When the NiGe/diamond (110) metal-semiconductor junction is calculated with r2SCAN with HSE06 band edges (remark: this method failed its lab check), the φ<sub>Bn</sub> is 4.44 eV and the φ<sub>Bp</sub> is 0.85 eV.

When the LaSi<sub>2</sub>/AlGaSb<sub>2</sub> (001) metal-semiconductor junction is calculated with r2SCAN with HSE06 band edges (remark: this method failed a lab check: a barrier's change between two contacts on one III–V crystal; this method failed a lab check: a barrier's change between two nitrides or other such compounds on Si or Ge), the φ<sub>Bn</sub> is 0.02 eV and the φ<sub>Bp</sub> is 0.83 eV.